Computed values

Zr2CsI5 in P-1; r²SCAN+rVV10; compression modulus: 18 GPa
SrLa2Ga2O7 in Ama2, (010) surface; DFT (r2SCAN); surface formation energy: 1.2 J m⁻²
WZr15N16 (10-10) surface in P-6m2; the study of adsorption in HSE06 (starting from r²SCAN's structures); adsorption energy E_ads of N at the HSE06 level: -1.52 eV
AlRe5WV3 in P4mm; DFT (r2SCAN); formation enthalpy: -0.3 eV per atom
Si2TeO7 in Pa-3; DFT (r2SCAN); rigidity modulus: 54 GPa; E: 138 GPa
GaBa3N3 in P21/c; hybrid DFT (HSE06); calculated smallest valence-to-conduction band separation at the same k-point: 2.47 eV; calculated band gap including spin-orbit coupling: 2.38 eV
Nowotny–Juza ZnLiAs; DFT (r2SCAN); formation enthalpy: -0.6 eV per atom
AcS in Fm-3m; r²SCAN+rVV10; volume per atom: 28 Å^3/atom
CaMnSbO7 in P-3; r²SCAN+U+rVV10; formation enthalpy: -1.7 eV per atom
Al2TiSi in Pmma; DFT (r2SCAN); rigidity modulus: 64 GPa; E: 162 GPa
ordered Cd0.5Zn0.5S in I-42d; r²SCAN+rVV10; density: 4.57 g/cc; formation energy ΔEcp relative to the most competing phases: 7 meV atom⁻¹; E_coh: 3.16 eV per atom
Os4Ta3Li (01-15) surface in R-3m; DFT (r2SCAN); surface formation energy: 3.3 J m⁻²
NbKO2 in P-6m2; hybrid DFT (HSE06); calculated smallest valence-to-conduction band separation at the same k-point: 2.31 eV; calculated band gap including spin-orbit coupling: 1.81 eV
pyrochlore Zr2Sm2O7 (111) surface; DFT (r2SCAN) (remark: may be polar); surface formation energy: 1.7 J m⁻²
Mg2RhGa in Fm-3m, (311) surface; r²SCAN+rVV10; surface formation energy: 1.1 J m⁻²
Ti8O15 in P-1; r²SCAN+U; compression modulus: 198 GPa
HfGe (210) surface in Pnma; the study of adsorption in HSE06+D4 (starting from r²SCAN's structures); ΔE_ads of H (HSE06-D4): -0.35 eV; ΔE_ads of N (HSE06-D4): -0.88 eV; HSE06-D4 adsorption energy of H relative to that of N: 0.53 eV
Ti4Ta3GaAlC6 in P2/m, (115) surface; DFT (r2SCAN); work function: 3.9 eV
Ti7Mg20O26 in R3m; DFT (r2SCAN); density: 4.05 g/cc; formation energy ΔEcp relative to the most competing phases: 60 meV atom⁻¹; E_coh: 5.48 eV per atom
Hf2LiN3 in C2/m; DFT (r2SCAN); formation enthalpy: -1.8 eV per atom
Cs3VMo2S6O24 in P-3; r²SCAN+U (remark: the magnetic order is undecided); magnetic moment per atom: 0.2 μ_B/atom
LiCu3Zr2O6 in C2/m; the study of doping limits (r²SCAN, against HSE06's band edges); p-type Fermi-level pinning energy above the valence-band maximum: 0.57 eV; n-type doping limit below the CBM: 1.91 eV
MoY2O6 in P2/c; DFT (r2SCAN); formation enthalpy: -3.2 eV per atom
TaHf2O5N in P21/c; hybrid DFT (HSE06); calculated smallest valence-to-conduction band separation at the same k-point: 4.51 eV; density: 10.36 g/cc; formation energy ΔEcp relative to the most competing phases: 36 meV atom⁻¹